{"formula": "WRe2S3Se3", "case": "sheet", "xc": "DFT (PBEsol)", "average nearest-neighbor distance [Å]": 2.415, "thickness between the outermost atoms [Å]": 3.440, "lattice parameter a [Å]": 3.097, "unit-cell edge length b [Å]": 17.30, "average distance d_avg from Re to the 6 nearest atoms [Å]": 2.452}
{"formula": "Sn4Se7S", "sg": "P3m1", "xc": "HSE06+D3(BJ)-ATM", "calculated maximum gap around the Fermi energy [eV]": 1.445, "calculated occupied-unoccupied gap [eV]": 1.445}
{"formula": "ordered Na₀.₅Li₀.₅Ta₀.₅Nb₀.₅O₃", "sg": "C2", "case": "neutral Cu interstitial, calculated in a cell of 30 atoms", "xc": "r2SCAN meta-GGA", "net spin magnetisation per cell [μ_B]": 1, "maximum local spin moment [μ_B]": 0.303}
{"formula": "ScAl2P3", "sg": "P-6m2", "case": "C substituting for P (next to 6 Al), 1 in 12", "xc": "DFT (PBE)", "lattice parameter a [Å]": 3.573, "c-axis length [Å]": 8.976, "doped-site bond distance d_avg, averaged over the 6 nearest neighbours [Å]": 2.250, "change in average atomic volume [%]": -3.600}